Y10FeAl3 in P6_3/mmc by PBE → cell parameter a 9.517 Å, c-axis length 9.614 Å
KLaTi2O6 in P4/mmm, biaxially strained by -2.4% in the (001) plane by PBEsol → cell parameter a 3.793 Å, c-axis length 7.955 Å, ρ_calc 5.364 g/cc, mean nearest-neighbour (NN) spacing 2.076 Å, shortest K–neighbor distance in the first coordination shell 2.682 Å, d_max from K to its first coordination shell 2.868 Å
TmCr2B2 in Cmcm by PBE → cell parameter a 3.065 Å, cell length b 12.35 Å, c-axis length 12.84 Å
A15 Zr3Sn in Pm-3n by PBEsol → cell parameter a 5.570 Å, ρ_calc 7.542 g/cc, mean nearest-neighbour (NN) spacing 2.867 Å; vs measured: a = 5.65 Å (A15, rapidly quenched)